Calculated properties

[r2SCAN+rVV10//rev-vdW-DF2] reaction Ti(CH3)2Cp2* + H* → Ti(CH3)Cp2* + CH4* on Al-terminated Al3Ti(110) (remark: the same calculation in rev-vdW-DF2 missed its lab check; may include the slab's own magnetism): E_a relative to separately adsorbed reactants = 1.27 eV
[HSE06] Bi_Se defect in a free-standing 2H-WSe2 monolayer (remark: such sites, shapes and spins missed their lab check): d_min(Bi–W) in charge state +1 = 2.90 Å, Bader charge on Bi (q = +1) = 0.34 e, net spin magnetic moment (q = 0) = 1 μ_B, d_min(Bi–W) in charge state 0 = 2.85 Å, Bader charge on Bi (q = 0) = 0.20 e, net spin magnetic moment (q = -1) = 0.0 μ_B
[transition-state theory on r2SCAN+rVV10] bare TiN(100), reaction IiPr → C9H15N2* + H* (by C-H scission, with the H going to the surface's N; IiPr = 1,3-diisopropylimidazol-2-ylidene), 1.16 nm² cell, gas at 10 Pa (remark: this method missed its lab check on sticking probabilities; crowded by its periodic images; the product can fall back, so it assumes a further step that takes 1 s; with estimated vibrations): log10 of the site-normalised net rate (s⁻¹) at 150 °C, parallel reactions not considered = -9.6, log10 of the site-normalised net rate (s⁻¹) at 250 °C, parallel reactions not considered = -8.0, log10 of the site-normalised net rate (s⁻¹) at 350 °C, parallel reactions not considered = -7.1, log10 of the site-normalised net rate (s⁻¹) at 450 °C, parallel reactions not considered = -7.8
[r²SCAN] wurtzite AlN with Er on 4.17% of the cation sites, stress-free, one quasi-random Al46Er2N48 cell: √(C_33^D/ρ) = 10.26 km s⁻¹